Simulation summary

| compound | space group | system | method | result |
|---|---|---|---|---|
| copper disulfide (CuS₂) | Pa3̄ | Te-on-S substitution (Te_S), 12.5% Te substitution | PBE+D3(BJ) | density of states within about 0.4 eV of the Fermi energy 0.519 states/eV per atom |
| Sn2Si3Ge5C10 | C2 | - | DFT-r2SCAN | mass per unit volume 5.485 g/cm3; average nearest-neighbor distance ⟨d_NN⟩ 1.964 Å; a-axis lattice constant 4.593 Å; cell length b 23.11 Å; c-axis length 4.592 Å; β (conventional cell) 90.00 deg |